Calculated properties

monoclinic VSeBr [P21/m] was studied in optB88-vdW, where its magnetic moment equals 0.67 μB per atom.

B1 zirconium(III) nitride was studied in optB88-vdW, where its mean density of states in a window of roughly ±0.4 eV centred on E_F equals 0.340 states/eV per atom.